formula & space group & theory & remark & m$_{e}$* [m_e] \\
\hline
Ge$_{2}$ZrTiO$_{6}$ & Amm2 & DFT-r2SCAN & doubtful & 1.81 \\
B$_{6}$N$_{5}$P & Cm & r2SCAN+D3(BJ)-ATM & - & 0.44 \\